DFT results

formula  space group  case  theory  distance between the Ta-Ta neighbours that the load stretches most (at 0% tensile strain) [Å]  distance between the Ta-Ta neighbours that the load stretches most (at 1% tensile strain) [Å]  distance between the Ta-Ta neighbours that the load stretches most (at 2.5% tensile strain) [Å]  distance between the Ta-Ta neighbours that the load stretches most (at 5% tensile strain) [Å]  distance between the Ta-Ta neighbours that the load stretches most (at 7.5% tensile strain) [Å]  distance between the Ta-Ta neighbours that the load stretches most (at 10% tensile strain) [Å]
Ta  Im-3m  under [100] uniaxial tensile stress  DFT-r2SCAN  3.303  3.336  3.385  3.468  3.551  3.633